## missing oxygen atom in amorphous In-Zn oxide with an In-to-Zn atomic ratio of 1:1, realization no. 1 of the 162-atom cell
DD-PBE0 results
remark: a learned potential made the glass; not checked against measurements; corrected for the glass's own relaxation
minimax barrier for long-range diffusion starting at the lowest-energy site, charge state +2: 1.20 eV

## low-density a-InGaZnO₄ (4.75 g/cm³) with interstitial H, realization no. 7 of the 168-atom cell
DD-PBE0 results
remark: a learned potential made the glass; the activation energy is too high, to judge by measurements
minimax barrier for long-range diffusion starting at the lowest-energy site, charge state +1: 1.65 eV